Compound, Symmetry, System, Method, Remark, Result
ordered In₀.₄Ga₀.₆As₀.₆Sb₀.₄, "Imm2, #44", "(100) surface, slab thickness = 8.5 Å", r2SCAN, -, ionization potential 4.9 eV
MoOBr₄, "I4, #79", "point defect Cl_O, 1 out of 5", LDA, -, computed width of the largest electronic gap close to EF 0.606 eV; computed ε(lowest unoccupied) − ε(highest occupied) 0.000 eV
BaRuP, "P4/nmm, #129", "(100) surface, slab thickness = 6.0 Å", r2SCAN, -, electronic density of states near the Fermi level (within about 0.2 eV) 0.740 states/eV per atom
InGaAl₅P₇, "R3m, #160", "neutral point defect V_Al (site 4 of 5), calculated in a cell of 42 atoms", LDA, -, max. atomic spin moment ms 0.445 μB
MgAg₂Cu, "Fm3̄m, #225", "(110) surface, slab thickness = 4.4 Å", SOGGA, "doubtful: the k-mesh, or the interpolation on it, may be too coarse", E_vac − EF 4.1 eV
VAgAl₂, "P4/mmm, #123", "(110) surface, slab thickness = 3.9 Å", vdW-DF-C09, -, electronic density of states near the Fermi level (within about 0.2 eV) 0.465 states/eV per atom
Cr2Ti2NbN5, I4mm, "neutral Ti vacancy (site 1 of 2), 50-atom cell", PBEsol+DMFT, not the ground state, max. long-lived d moment (PM state) 2.748 μB; largest equal-time local magnetic moment of any d shell 3.016 μB
Ca₄MgAg₅, "P4/mmm, #123", "point defect Sr_Ca (8-fold site), 1 out of 16", vdW-DF-C09, doubtful: it includes the strain energy of another functional's geometry, energy of substitution 0.2 eV
Pt2PdB, Cmcm, -, vdW-DF2, -, electronic density of states near the Fermi level (within about 0.2 eV) 0.450 states/eV per atom
Cd₃Zn₃S₄Se₂, "P1, #1", "neutral point defect Seᵢ, calculated in a cell of 36 atoms", r2SCAN, -, largest displacement magnitude among host-lattice atoms 1.205 Å
YCuBi2, P4/nmm, "(100) surface, 6.7 Å film", r2SCAN, -, electronic density of states near the Fermi level (within about 0.2 eV) 0.500 states/eV per atom
CaMg6In4, P-6m2, -, OFR2, -, electronic density of states near the Fermi level (within about 0.4 eV) 0.365 states/eV per atom
Heusler ScPt₂In, -, "(110) surface, slab thickness = 6.9 Å", BLYP, -, E_vac − EF 3.6 eV
MgAuBiTe₃, "P2₁/m, #11", "(100) surface, slab thickness = 8.4 Å", HSE06, doubtful: the smearing may have much effect on the result, electronic density of states near the Fermi level (within about 0.2 eV) 0.109 states/eV per atom
NbAu₂Zn₃, "P4/mmm, #123", "(101) surface, slab thickness = 5.5 Å", SOGGA, doubtful: it includes the strain energy of another functional's geometry, surface energy 1.6 J/m2
MgCd2Zn5O8, Pm, -, AM05, -, average volume per atom 13 A^3/atom
ordered Hf₀.₅Ti₀.₅N, "C2/m, #12", -, PBEsol, -, electronic density of states near the Fermi level (within about 0.4 eV) 0.379 states/eV per atom
MgZn₂S₃, "Cmc2₁, #36", "(100) surface, slab thickness = 11.6 Å", HISS, -, computed Eg^dir 4.551 eV
BaHg2Ga3, P6/mmm, -, HSE12s, -, electronic density of states near the Fermi level (within about 0.4 eV) 0.361 states/eV per atom
6H-BaFeO3, P63/mmc, -, r2SCAN, -, electronic density of states near the Fermi level (within about 0.4 eV) 0.233 states/eV per atom; DOS spin polarization near EF -90.74 %; max. atomic spin moment ms 3.766 μB
Sr₃NBi, "Pm3̄m, #221", -, LDA, -, incompressibility 54 GPa
PuRh3, Pm-3m, "neutral Pu vacancy, 32-atom cell, Pu-rich", SevenNet-0 (machine-learned potential), -, E_form 0.8 eV
PrZnSbO, "P4/nmm, #129", -, HSE06+SOC, -, max. atomic spin moment ms 1.833 μB; largest single-atom μ_orb (magnitude) 2.814 μB
ordered In₀.₅Al₀.₅Sb, "Cm, #8", "(010) surface, slab thickness = 11.2 Å", PBEsol, doubtful, electronic density of states near the Fermi level (within about 0.2 eV) 0.458 states/eV per atom
LaZn₂GeC, "Cmcm, #63", -, r2SCAN, -, ΔHf -0.2 eV atom⁻¹
CaFeNiSi₂, "I4̄m2, #119", "neutral point defect V_Si, 45-atom simulation cell, with respect to the elemental phases", r2SCAN, -, E_form 2.4 eV
Sr₃Au₄Al₂, "C2/m, #12", "(010) surface, slab thickness = 4.6 Å", r2SCAN, -, computed energy gap 0.0 eV
Pb4CdS5, Immm, "(001) surface, 10.3 Å film", LDA, doubtful: it includes the strain energy of another functional's geometry, surface energy 0.9 J/m2
SrMg₂Rh, "R3m, #160", "neutral point defect Mg_Rh, calculated in a cell of 32 atoms", PBEsol, -, electronic density of states near the Fermi level (within about 0.4 eV) 0.559 states/eV per atom
HfFe₄Ge₂, "P4₂/mnm, #136", "(100) surface, slab thickness = 10.4 Å", r²SCAN+rVV10, doubtful: it includes the strain energy of another functional's geometry, surface energy 2.1 J/m2
Rh₂Pt₇, "P3̄1m, #162", "(101̄0) surface, slab thickness = 12.4 Å", PBEsol, -, electronic density of states near the Fermi level (within about 0.2 eV) 1.882 states/eV per atom
Ti₂SnN, "P6₃/mmc, #194", "point defect Pb_Sn, 1 out of 8", PBEsol, -, energy of substitution 0.7 eV